Calculated properties

formula  space group  system  functional  remark  result
Pt3CdO6  Cmmm  (021) surface  r²SCAN  on (021), nearest to O and Pt  energy barrier for H2O dissociation from the molecularly adsorbed state with the chosen functional 0.05 eV; transition-state energy for H2O dissociation with the trial's functional -1.11 eV; energy of H2O fragments coadsorbed on neighboring sites, in the trial's functional -1.50 eV
HgZn3S4  P-43m  (110) surface  r2SCAN+rVV10  on (110), O next to Zn, H to S  energy barrier for H2O dissociation from the molecularly adsorbed state with the chosen functional 0.77 eV; transition-state energy for H2O dissociation with the trial's functional -0.31 eV; energy of H2O fragments coadsorbed on neighboring sites, in the trial's functional -1.12 eV
PtYSbO6  P-31c  (10-12) surface  r²SCAN  on (10−12), O nearest to Pt, H to O  energy barrier for H2O dissociation from the molecularly adsorbed state with the chosen functional 0.11 eV
Hf8ZnCd3Ca4O24  P-1  (001) surface  r²SCAN  on (001), O next to Zn, H to O  energy barrier for H2O dissociation from the molecularly adsorbed state with the chosen functional 0.30 eV; transition-state energy for H2O dissociation with the trial's functional -0.42 eV; energy of H2O fragments coadsorbed on neighboring sites, in the trial's functional -0.45 eV